DFT results

With PET-OMat-S (machine-learned potential), we obtain for TaNbAsN in Pc (remark: without LO-TO splitting) a maximum zone-center phonon frequency (no LO-TO splitting) of 749 cm^-1.
Calculations on Ta2Nb2VMoN6 in P-6 (+2% uniaxial strain along [0001]) with r2SCAN+rVV10 yield a DOS near E_F (about ±0.4 eV) of 0.346 states/eV per atom.
With PBE, we obtain for HfTi3Si4 in Pmm2 a lattice parameter along the a axis of 3.695 angstrom, a length of lattice vector b of 7.647 angstrom, a c-axis length of 4.353 angstrom, a density ρ of 5.864 g/cm3 and a mean nearest-neighbour distance of 2.639 angstrom.
Calculations on ScSbSeTe2 in Cm with HSE06 yield a computed E_gap of 0.7 eV.
Calculations on Mg2TiGeO6 in R3 (+0.5% biaxial strain in the (0001) plane) with PBE yield an electron effective mass m* of 1.34 m_0.
Calculations on CsFeTiF6 in Imma with PBE+U yield a largest local magnetic moment (spin contribution) of 3.790 μ_B.
Calculations on HfZrTiS6 in P3m1 with PBE+D3(BJ) yield a mean atomic volume of 20 A^3/atom.
With optB86b-vdW, we obtain for PtPdIr2Si4 in Pm a Fermi-level density of states of 0.145 states/eV per atom.
With HSEsol, we obtain for cubic PbTiO3 a computed minimum direct energy gap of 2.717 eV.
Calculations on W2TiMoSe8 in Pmm2 (at 1.5 GPa) with LDA yield a DOS near E_F (about ±0.4 eV) of 0.315 states/eV per atom.
Calculations on HoAuSn in F-43m (+3% biaxial strain in the (001) plane, other dimensions held) with PBEsol yield a magnetic moment of 1.2 Bohr magnetons per atom.
Calculations on ordered Mg0.5Zn0.5O in P-6m2 (-1.5% biaxial strain in the (10-10) plane, other dimensions held) with PBEsol (remark: without LO-TO splitting) yield a maximum zone-center phonon frequency (no LO-TO splitting) of 532 cm^-1.